Compound	Symmetry	System	Method	Remark	Overall reaction energy, normalized per atom removed [eV]
amorphous AlOF	-	reaction Al* + 3 F* + 2 H(Me2amd)(g) → Al vacancy + AlF(Me2amd)2(g) + 2 HF(g) (Me2amd = N,N'-dimethylacetamidinate) at a top Al atom (originally bonded to 4 F and 2 O), in a rebuilt form of the surface, 1.39 nm² cell	RPBE//r2SCAN+rVV10	r2SCAN+rVV10 missed its lab check on which materials etch; one site of one small amorphous model	3.57
(100) surface of β-ZrF4	-	reaction Zr* + 4 F* + 2 CH3OH(g) → Zr vacancy + ZrF2(OCH3)2(g) + 2 HF(g) at a top Zr atom (originally bonded to 6 F), 1.54 nm² surface cell	ωB97M-V//r2SCAN+rVV10	r2SCAN+rVV10 missed its lab check on which materials etch	4.28
ScF3 in its bulk form	Pm-3m	etch reaction ScF3(s) + 2 Hacac(g) → ScF(acac)2(g) + 2 HF(g)	ωB97M-V//r2SCAN+rVV10	only r2SCAN+rVV10 has a lab check's verdict	2.46
amorphous HfO2 with 6.7 F/nm²	-	reaction Hf* + 4 F* + 3 Al(CH3)3(g) → Hf vacancy + HfF(CH3)3(g) + 3 AlF(CH3)2(g) at a top Hf atom (originally bonded to 5 F and 1 O), 1.19 nm² surface cell	r2SCAN+rVV10	this method missed its lab check on which materials etch; one patch of a glass that a learned potential made; the surface is metastable, as it has a lower form	5.04
(0001) facet of LaF3	-	reaction La* + 3 F* + 2 SiH4(g) → La vacancy + LaH2F(g) + 2 SiH3F(g) at a top La atom (originally bonded to 9 F), 1.33 nm² surface cell	ωB97M-V//r2SCAN+rVV10	r2SCAN+rVV10 missed its lab check on which materials etch	9.15
ZnO in its bulk form	P63mc	etch reaction ZnO(s) + 2 HCl(g) + 2 NMe3(g) → ZnCl2(NMe3)2(g) + H2O(g)	r2SCAN+rVV10	-	-2.11
MgF2(110)	-	reaction Mg* + 2 F* + SiCl4(g) → Mg vacancy + MgFCl(g) + SiFCl3(g) at a top Mg atom (originally bonded to 5 F), 1.58 nm² cell	HSE06-D3(BJ)//r2SCAN+rVV10	r2SCAN+rVV10 missed its lab check on which materials etch	5.25
NiCl2(10-14)	-	reaction Ni* + 2 Cl* + TMEDA(g) → Ni vacancy + NiCl2(TMEDA)(g) (TMEDA = tetramethylethylenediamine) at a top Ni atom (originally bonded to 5 Cl), 1.44 nm² cell	RPBE//r2SCAN+rVV10	not checked against measurements	0.11
rutile-structured SnO2(110) after surface fluorination to 9.3 F/nm²	-	reaction Sn* + 4 F* + 2 SiH4(g) → Sn vacancy + SnH2F2(g) + 2 SiH3F(g) at a top Sn atom (originally bonded to 5 O and 1 F), 1.29 nm² surface cell	ωB97M-V//r2SCAN+rVV10	r2SCAN+rVV10 missed its lab check on which materials etch; sensitive to the slab's thickness	4.08
In2O3 in its bulk form	Ia-3	etch reaction 1/2 In2O3(s) + 3 Hdmae(g) → In(dmae)3(g) + 1.5 H2O(g) (dmae = 2-dimethylaminoethoxide)	rev-vdW-DF2//r2SCAN+rVV10	only r2SCAN+rVV10 has a lab check's verdict	0.69
GaF3 (amorphous)	-	reaction Ga* + 3 F* + Sn(acac)2(g) → Ga vacancy + GaF2(acac)(g) + SnF(acac)(g) at a top Ga atom (originally bonded to 5 F), 1.39 nm² surface cell	r2SCAN+rVV10	this method missed its lab check on which materials etch; one site of one small amorphous model	1.78
(-111) surface of β-ZrF4	-	reaction Zr* + 4 F* + CH4(g) → Zr vacancy + ZrF3(CH3)(g) + HF(g) at a top Zr atom (originally bonded to 6 F), 1.80 nm² surface cell	RPBE//r2SCAN+rVV10	r2SCAN+rVV10 missed its lab check on which materials etch	2.84
bulk Ga2O3	C2/m	etch reaction 1/2 Ga2O3(s) + 3 H(Me2amd)(g) → Ga(Me2amd)3(g) + 1.5 H2O(g) (Me2amd = N,N'-dimethylacetamidinate)	rev-vdW-DF2//r2SCAN+rVV10	only r2SCAN+rVV10 has a lab check's verdict	1.02
bulk InF3	R-3c	etch reaction InF3(s) + TMEDA(g) → InF3(TMEDA)(g) (TMEDA = tetramethylethylenediamine)	ωB97M-V//r2SCAN+rVV10	only r2SCAN+rVV10 has a lab check's verdict	1.03
amorphous HfF4	-	reaction Hf* + 4 F* + 2 HCOOH(g) → Hf vacancy + HfF2(HCOO)2(g) + 2 HF(g) at a top Hf atom (originally bonded to 6 F), 1.39 nm² cell	HSE06-D3(BJ)//r2SCAN+rVV10	r2SCAN+rVV10 missed its lab check on which materials etch; one site of one small amorphous model	3.06
LiF(100)	-	reaction Li* + F* + HI(g) → Li vacancy + LiI(g) + HF(g) at a top Li atom (originally bonded to 5 F), 1.18 nm² cell	rev-vdW-DF2//r2SCAN+rVV10	r2SCAN+rVV10 missed its lab check on which materials etch	3.43
α-AlF3(01-12) at its fivefold site	-	reaction Al* + 3 F* + 2 CH3SH(g) → Al vacancy + AlF(SCH3)2(g) + 2 HF(g) at a top Al atom (originally bonded to 5 F), 1.92 nm² cell	rev-vdW-DF2//r2SCAN+rVV10	r2SCAN+rVV10 missed its lab check on which materials etch	6.21
fluorinated α-Al2O3(0001), with 15.3 F per nm²	-	reaction Al* + 3 F* + CH3CN(g) → Al vacancy + AlF3(CH3CN)(g) at a top Al atom (originally bonded to 3 O and 3 F), 1.37 nm² cell	ωB97M-V//r2SCAN+rVV10	not checked against measurements	3.27
bulk CuCl2	C2/m	etch reaction CuCl2(s) + HBr(g) → CuClBr(g) + HCl(g)	RPBE//r2SCAN+rVV10	only r2SCAN+rVV10 has a lab check's verdict	0.30
(111) facet of SrF2	-	reaction Sr* + 2 F* + Hacac(g) → Sr vacancy + SrF(acac)(g) + HF(g) at a top Sr atom (originally bonded to 7 F), 1.29 nm² surface cell	HSE06-D3(BJ)//r2SCAN+rVV10	r2SCAN+rVV10 missed its lab check on which materials etch	6.11
Ru bulk	P63/mmc	etch reaction Ru(s) + 3 Hacac(g) → Ru(acac)3(g) + 1.5 H2(g)	r2SCAN+rVV10	-	0.86
Co(0001) carrying one adatom	-	reaction Co* + 2 Htfac(g) → Co(tfac)2(g) + H2(g) (tfac = trifluoroacetylacetonate) at the added Co atom (originally bonded to 3 Co), 1.31 nm² surface cell	rev-vdW-DF2//r2SCAN+rVV10	not checked against measurements; another spin state is close in energy	-0.01
MnCl2(10-14)	-	reaction Mn* + 2 Cl* + 2 pyridine(g) → Mn vacancy + MnCl2(py)2(g) (py = pyridine) at a top Mn atom (originally bonded to 5 Cl), 1.58 nm² cell	ωB97M-V//r2SCAN+rVV10	not checked against measurements	0.69
(111) facet of CdF2	-	reaction Cd* + 2 F* + HCl(g) → Cd vacancy + CdFCl(g) + HF(g) at a top Cd atom (originally bonded to 7 F), 1.50 nm² surface cell	ωB97M-V//r2SCAN+rVV10	r2SCAN+rVV10 missed its lab check on which materials etch	3.84